First-principles data

With an independent-particle absorption spectrum (r2SCAN, shifted to HSE06's gap), we obtain for ilmenite-type CuVO3 [R-3, No. 148] (gap: HSE06, wavelength: 589, thickness: 500) a theoretical absorption onset relative to the band gap of 0.03 eV, a refractive index at a wavelength of 589 nm of 3.97 and a birefringence at a wavelength of 589 nm of 0.321.
With r2SCAN, we obtain for monoclinic KZnSiP2 [C2/m, No. 12] (gap: own, wavelength: 589, thickness: 500) a theoretical absorption onset relative to the band gap of 1.01 eV, a theoretical Kane energy parameter of the lowest vertical band-to-band transition of 0.02 eV, a variation of the optical absorption onset with polarisation of 0.11 eV, an absorption coefficient at 589 nm of 4.64 per μm and a maximum theoretical power conversion efficiency (PCE) of a solar absorber layer 500 nm thick of 9.7 %.
Calculations on cubic cesium hexabromopalladate(IV) (gap: HSE06, wavelength: 589, thickness: 500) with an independent-particle absorption spectrum (r2SCAN, shifted to HSE06's gap) yield a theoretical absorption onset relative to the band gap of 0.53 eV, a variation of the optical absorption onset with polarisation of 0.00 eV, an absorption coefficient at 589 nm of 0.13 per μm and a maximum theoretical power conversion efficiency (PCE) of a solar absorber layer 500 nm thick of 13.9 %.
With an independent-particle absorption spectrum (r2SCAN, shifted to HSE06's gap), we obtain for orthorhombic BaNb2O4 [Pbcm, No. 57] (gap: HSE06, wavelength: 589, thickness: 500) a theoretical absorption onset relative to the band gap of 0.13 eV, a refractive index at a wavelength of 589 nm of 2.97 and a birefringence at a wavelength of 589 nm of 1.101.